Computed values

compound & case & functional & remark & CBM depth below vacuum [eV] \\
\hline
SnAt$_{2}$ & freestanding sheet, 2L, parallel orientation, At eclipsing At & r2SCAN & - & 3.75 \\
Po$_{3}$Bi$_{2}$ & freestanding sheet, bilayer, 180° twist, Po above subsurface Po & LDA & doubtful & 4.66 \\
silicon disulfide & freestanding sheet, parallel-stacked bilayer with S directly above non-interfacial S & MS1 & - & 4.68 \\
Pb$_{2}$Bi$_{2}$S$_{5}$ & freestanding sheet & r2SCAN & - & 5.13 \\
PbAt2 & sheet, two layers, parallel, At over Pb & HSE06 & - & 3.75 \\
neptunyl(VI) fluoride & freestanding sheet, two monolayers in the same orientation, oxygen above fluorine & BEEF-vdW & - & 7.55 \\
PbZnSeTe & freestanding sheet, two monolayers in the same orientation, selenium above zinc & r2SCAN+D3(BJ) & doubtful & 4.28 \\
boron monoselenide & freestanding sheet & LDA & - & 3.28 \\
Ca2In2S5 & sheet, two layers, parallel, S over a deeper S & r2SCAN+D3(BJ) & - & 4.72 \\
CaTlSCl & freestanding sheet, two monolayers in the same orientation, thallium above sulfur & LDA & doubtful & 6.22 \\